Simulation summary

Q: What does DFT (PBE) give for a (100) thin film of NiSb2 (about 10 Å thick, with As for the outermost Sb)?
A: The E_vac − EF is 4.71 eV.

Q: What does DFT (PBE) give for a neutral missing nitrogen atom (VN) in InN (36-atom cell)?
A: The average nearest-neighbor outward relaxation at the defect site is -0.036 Å and the maximum host-atom displacement Δr_max is 0.041 Å.